Simulation summary

We ran transition-state theory on HSE06-D3(BJ)//r²SCAN+rVV10 on the reaction [C2H2N3]* + Hf(NMe2)4 → NMe2* + [C2H2N3]Hf(NMe2)3 (Hf(NMe2)4 = tetrakis(dimethylamido)hafnium) at a full inhibitor layer of 1,2,4-triazole (bound by triazole + OH* → C2H2N3* + H2O; 3.4 per nm²), less one molecule per cell, on amorphous SiO2 with 4.1 OH per nm² (1.45 nm² cell, gas at 10 Pa) (remark: not checked against measurements; one patch of a glass that a learned potential made; the slab has a lower form; with estimated vibrations) and found that its log10(net TOF / s⁻¹) at 150 °C, without competing reactions is 1.3, its log10(net TOF / s⁻¹) at 250 °C, without competing reactions is 0.0 and its log10(net TOF / s⁻¹) at 350 °C, without competing reactions is -0.8.